Simulation summary

We ran DFT-r2SCAN on Hf4ZnGeC2 [#187] and found that its density is 11.32 g/cm^3, its avg. NN distance rNN is 2.427 Å, its a is 3.279 Å, its c is 13.81 Å and its mean distance between the zinc site and the 12 closest atoms is 3.113 Å.

We ran DFT-r2SCAN on Sc2Co2MnRuGe4 [#21] (remark: not the ground state) and found that its density is 6.938 g/cm^3, its avg. NN distance rNN is 2.489 Å, its a is 5.541 Å, its length of lattice vector b is 10.24 Å, its c is 5.519 Å and its mean distance between the ruthenium site and the 4 closest atoms is 2.358 Å.

When In2GaAlSb2As2 [#1] is calculated with DFT-HSE06, the density is 5.232 g/cm^3, the avg. NN distance rNN is 2.567 Å, the a is 6.129 Å, the length of lattice vector b is 6.131 Å, the c is 7.433 Å and the average distance between As and its 4 nearest neighbours is 2.569 Å.

When SnCdS2 [#5] is calculated with DFT-PBEsol, the density is 5.182 g/cm^3, the a is 6.705 Å, the β (conventional cell) is 104.7 ° and the mean distance between the cadmium site and the 4 closest atoms is 2.573 Å.

When Na2CdSnSe2S2 [#5] is calculated with DFT-r2SCAN, the density is 3.641 g/cm^3, the avg. NN distance rNN is 2.552 Å, the a is 9.255 Å, the length of lattice vector b is 10.44 Å, the c is 6.547 Å and the β (conventional cell) is 134.0 °.

We ran DFT-r2SCAN on VMoIrAu [#47] and found that its density is 15.06 g/cm^3, its avg. NN distance rNN is 2.707 Å, its a is 3.804 Å, its length of lattice vector b is 3.852 Å, its c is 4.035 Å and its mean distance between the gold site and the 12 closest atoms is 2.756 Å.

When PbCd4Te2Se3 [#8] is calculated with DFT-r2SCAN, the density is 5.829 g/cm^3, the avg. NN distance rNN is 2.716 Å, the a is 22.58 Å, the length of lattice vector b is 4.528 Å, the c is 6.534 Å and the β (conventional cell) is 101.5 °.

We ran DFT-r2SCAN on AuPt2Zn [#123] and found that its density is 17.64 g/cm^3, its avg. NN distance rNN is 2.780 Å, its a is 3.976 Å, its c is 3.886 Å and its mean distance between the platinum site and the 12 closest atoms is 2.790 Å.

We ran DFT-HSE06 on Li6PN [#187] ((1+1) SL) and found that its density is 1.567 g/cm^3, its avg. NN distance rNN is 2.166 Å, its a is 3.923 Å, its c is 6.887 Å, its average distance between P and its 11 nearest neighbours is 2.489 Å and its average distance between N and its 11 nearest neighbours is 2.363 Å.

When Zr4B2TeSe [#187] is calculated with DFT-r2SCAN, the density is 6.659 g/cm^3, the avg. NN distance rNN is 2.554 Å, the a is 3.617 Å, the c is 13.05 Å and the mean distance between the boron site and the 6 closest atoms is 2.442 Å.

We ran DFT-r2SCAN on Ta5Bi [#65] and found that its density is 16.30 g/cm^3, its avg. NN distance rNN is 2.863 Å, its a is 4.645 Å, its length of lattice vector b is 13.76 Å, its c is 3.552 Å and its average distance between Ta and its 8 nearest neighbours is 2.905 Å.

We ran DFT-PBEsol on MgZnGeSe4 [#82] and found that its density is 4.666 g/cm^3, its avg. NN distance rNN is 2.423 Å, its a is 5.618 Å, its c is 10.79 Å and its average distance between Se and its 3 nearest neighbours is 2.477 Å.